First-principles data

formula & case & method & remark & initial-state ΔBE(O 1s) vs. the O mean in the defect-free film [eV] & initial-state oxygen 1s core-electron binding energy minus that of the same atom without the defect [eV] \\
\hline
low-density amorphous structure of InGaZnO$_4$ at 5.53 grams per cubic centimetre & O atom (bonded to 1 Ga and 3 Zn; 3.91 Å from the defect) at an O vacancy (charge +2; the missing O was bonded to 1 In, 1 Ga and 1 Zn; nearest metals Ga at 2.0 Å, Zn at 2.1 Å, In at 2.3 Å, Ga at 2.6 Å and Ga at 3.3 Å) & DFT (r2SCAN) & not checked against measurements; a learned potential made the glass; includes a lasting rearrangement of the glass; without the cell's charged background, about 0.2 eV higher per unit of positive charge; with the core hole its sign may differ & 0.05 & -0.03 \\